First-principles data

Formula; Symmetry; Case; Method; net magnetization [Bohr magnetons per atom]
EuAgSeF; -; slab model of the (101) surface, approximately 11 Å thick, with Te on the outermost Se sites; DFT (PBEsol); 1.74
K2MnI5; I4mm; (100) surface, 8.3 Å film; r2SCAN+rVV10; 0.50